Computed values

Sb_Cu substitutional defect at the Σ5(210)[001] STGB in fcc Cu, uniaxial tensile strain along the GB normal at 0 K with fixed transverse dimensions, one antimony atom per 0.14 nm² of GB, bicrystal of 30 sites, 3.6 Å wide at its narrowest, 12 Å between GBs, strain measured from the undoped bicrystal's length by r²SCAN => distance between the Cu-Cu neighbours that the load stretches most (at the highest stress) 3.26 Å, radius of the largest void, to the nearest nucleus (at the highest stress) 2.3 Å, largest lateral slip between neighbouring atoms (at the highest stress) 0.1 Å